Simulation summary

α-quartz SiO2, substitutional Au on the Si site, total spin moment of 1 μB in the 0 charge state and 0 μB in the -1 charge state by DFT (r2SCAN) (remark: from an extrapolated curve; such barriers missed their lab check, and real ones can be far lower) => classical capture barrier from the configuration-coordinate curves (hole capture at charge -1) 0.34 eV
zinc-blende Si0.5Ge0.5 [F-43m, No. 216], interstitial C atom, ordered alloy, total magnetic moment 1 μB for q = +1 and 0 μB for q = 0 by hybrid DFT (HSE06) (remark: such barriers missed their lab check, and real ones can be far lower) => classical capture barrier from the configuration-coordinate curves (electron capture at charge +1) 1.16 eV, Marcus capture barrier (electron capture at charge +1) 1.21 eV, classical capture barrier from the configuration-coordinate curves (hole capture at charge 0) 0.07 eV, Marcus capture barrier (hole capture at charge 0) 0.06 eV
bixbyite Y2O3, vacancy on the O sublattice, total spin moment of 0 μB in the 0 charge state and 1 μB in the -1 charge state by DFT (r2SCAN) (remark: such barriers missed their lab check, and real ones can be far lower) => classical capture barrier from the configuration-coordinate curves (electron capture at charge 0) 0.12 eV
baddeleyite-type HfO2, substitutional Hg on the Hf site, total spin moment of 0 μB in the 0 charge state and 1 μB in the -1 charge state by DFT (r2SCAN) (remark: a lower electronic state was found; one vibration describes it poorly; from an extrapolated curve; such barriers missed their lab check, and real ones can be far lower) => classical capture barrier from the configuration-coordinate curves (electron capture at charge 0) 0.01 eV